IrLa3Rh [#12] by DFT (r2SCAN) => elastic constant (C46) 3.4 GPa
arsenic(III) fluoride (AsF3) [#33] by r²SCAN+rVV10 => elastic constant (C11) 23.8 GPa, elastic constant (C12) 13.0 GPa, elastic constant (C13) 6.4 GPa, elastic constant (C22) 23.3 GPa, elastic constant (C23) 10.1 GPa, elastic constant (C33) 34.8 GPa
Sc5Ni4Rh [P4/mmm] by DFT (r2SCAN) => elastic constant (C11) 194 GPa, elastic constant (C12) 88.2 GPa, elastic constant (C13) 87.4 GPa, elastic constant (C33) 192 GPa, elastic constant (C44) 52.8 GPa, elastic constant (C66) 50.6 GPa
ordered Y2Te0.5Se2.5 [#12] by r²SCAN+rVV10 => elastic constant (C11) 108 GPa, elastic constant (C12) 24.1 GPa, elastic constant (C13) 25.6 GPa, elastic constant (C22) 100 GPa, elastic constant (C23) 29.8 GPa, elastic constant (C33) 51.2 GPa
NiFe(PO4)2 [R3] by r²SCAN+U => elastic constant (C11) 170 GPa, elastic constant (C12) 64.9 GPa, elastic constant (C13) 68.8 GPa, elastic constant (C33) 187 GPa, elastic constant (C44) 40.2 GPa, elastic constant (C14) 0.8 GPa
Co6LaZn6 [#71] by DFT (r2SCAN) => elastic constant (C44) 22.8 GPa, elastic constant (C55) 49.0 GPa, elastic constant (C66) 25.1 GPa
Ca2Cr3O8 [#2] by r²SCAN+U => elastic constant (C44) 36.4 GPa, elastic constant (C55) 61.6 GPa, elastic constant (C66) 66.2 GPa, elastic constant (C14) 1.2 GPa, elastic constant (C15) 5.3 GPa, elastic constant (C16) -9.1 GPa
GaRu4ScZr2 [#166] by DFT (r2SCAN) => elastic constant (C11) 285 GPa, elastic constant (C12) 128 GPa, elastic constant (C13) 146 GPa, elastic constant (C33) 276 GPa, elastic constant (C44) 86.0 GPa, elastic constant (C14) 13.5 GPa